Calculated properties

first transition state in the aqueous cleavage of the B-O bond of B(OH)2-OPO(OH)2 (a cluster model of borophosphosilicate glass) by H3PO4, 3 further explicit waters, etchant at 1 mol/L, associative path; at this point: B-O forms and 2 H transfers / ωB97M-V/SMD//B3LYP-D4 / B-O Wiberg bond order (bond to the leaving group) 0.84 / intrinsic atomic orbital charge on the central B 0.92 e / intrinsic atomic orbital charge on the leaving O -0.83 e / B-O Wiberg bond order (forming bond) 0.30
antipolar orthorhombic (Pbca) ZrO2 with uncompensated vacancies on 3.12% of the O sites, clamped to the polar phase's (111) plane at 0% biaxial strain, in its own lowest orientation, Zr32O62 cell / DFT (r2SCAN) (remark: not checked against measurements) / shortest edge of the pseudocubic cell 5.057 Å / middle edge of the pseudocubic cell 5.081 Å / longest edge of the pseudocubic cell 5.275 Å
Si₅₂N₅₆H₁₆ model of Si-rich a-SiN:H with 13% hydrogen content, one NH3 molecule, at one cell's bottleneck, centred 1.57 Å from the nearest atom of the undisturbed glass, closest contact H to H 1.31 Å / PBE0-D3(BJ) on r²SCAN+rVV10 geometries (remark: not checked against measurements; the glass is a bond-switching model; bonds of the glass change; for the intact gas, which may also react with the glass; the gas only turns or shifts at the saddle; a lower path may be missing) / barrier to permeation (highest point of the easiest path through the glass, relative to the free gas) 2.91 eV / barrier to diffusion (highest point of the easiest path through the glass, relative to the lowest site) 3.90 eV
H-capped 4H-SiC(0001̄) with 3.1 H per nm² swapped for Br (one H on every top C before exchange), 0.98 nm² cell / r²SCAN+rVV10 (remark: from a provisional projection; on the hexagonally stacked one of this polytype's two terraces) / mean Br-C ICOHP (added Br bonded to 1 C) -5.77 eV / mean Br-C bond order ICOBI (added Br bonded to 1 C) 0.91
[HfCl₃(H₂O)₄]⁺ dissolved in water, pentagonal bipyramidal, singlet / ωB97M-V/SMD//B3LYP-D4 with no outer waters / lowest Wiberg bond order from Hf to Cl 0.79 / highest Wiberg bond order from Hf to Cl 0.80 / lowest Wiberg bond order from Hf to water 0.36 / highest Wiberg bond order from Hf to water 0.43
gas-phase oxidative-addition pathway from MoI₄ + CH₄ to MoH(CH₃)I₄ / CCSD(T)//ωB97X-D3(BJ) (remark: the same calculation in ωB97M-V missed its lab check on activation energies; its basis overbinds saddles with such heavy atoms, so the barrier is probably too low) / activation enthalpy at 298 K (from separated reactants, singlet path) 181.2 kJ/mol
polar orthorhombic Hf₀.₅Zr₀.₅O₂ with Ce substituting for 12.5% of the cations, (111) film at +2% biaxial strain, one quasi-random Hf14Zr14Ce4O64 cell, uniform polarization reversal with the polar and spacer layers swapping roles / r²SCAN+rVV10 (remark: not checked against measurements; the band's highest image may be no saddle; another path to the same state is lower) / switching barrier 60.9 meV per formula unit
beta-gallium oxide, Mg_Ga–Fe_Ga pair, charge -1, spin 5/2, on the Ga site with 6 O at a mean 2.00 Å and the Ga site with 6 O at a mean 2.00 Å, about C1 symmetry, nucleus: Mg with 6 O at 2.00 to 2.14 Å, part of the defect, 3.01 Å from the atom with the most spin / hybrid DFT (HSE06) (remark: the isotropic part lacks core polarization) / isotropic ²⁵Mg hyperfine coupling a -0.25 MHz / axial ²⁵Mg hyperfine coupling b (A∥ = a + 2b) -0.17 MHz
cleavage of the Ti–O bond of the titanium silicate cluster model Ti(OSiH₃)₂(OH)-OSiH₃ by HF₂⁻ in water, 3 further explicit waters, etchant at 1 mol/L, a path on which the metal first binds the new group / ωB97M-V/SMD//B3LYP-D4 (remark: this method missed its lab check; no saddle was found, so a constrained structure stands in for it; includes the metal's uptake of water; the metal may hold too few waters; forms with a further bridge, which can be much lower, were left out) / electronic energy of the fourth transition state relative to the separated reactants (Ti-O breaks) -90.5 kJ/mol
alpha-alumina, Hf_Al–Ca_Al pair, charge +1, spin 1/2, about C1 symmetry, nucleus: O with 3 Al at 1.86 to 1.94 Å, 1 O at 2.12 Å and 1 Ca at 2.13 Å, 2.12 Å from the atom with the most spin / PBEsol on HSE06 geometries / isotropic ¹⁷O hyperfine coupling a -48.2 MHz / axial ¹⁷O hyperfine coupling b (A∥ = a + 2b) -59.6 MHz / quadrupole coupling eQVzz/h of ¹⁷O -4.89 MHz / net spin on the atom (in its Voronoi cell) 0.369 electrons
C_Te–V_Te complex with both defects in the same Te plane of free-standing monolayer 2H-MoTe₂ / r²SCAN+rVV10 (remark: such values missed their lab check) / transition level above valence band (-1/-2) 1.46 eV / transition level below conduction band (-1/-2) -0.28 eV / transition level relative to the vacuum level (-1/-2) -3.62 eV
clean (111) surface of copper, Ge atom (bonded to 4 O, and to Cu of the surface) of intact adsorbed Ge(OMe)4, coverage 1.14 per nm² / RPBE ΔSCF on r²SCAN+rVV10 geometries (remark: its lab check passed, but had no case like this; a 3p hole stands in for the 3d one; at best metastable, as a reacted form is lower) / core-level Ge 3d5/2 binding energy (from the Fermi level, calibrated to one measured line) 29.79 eV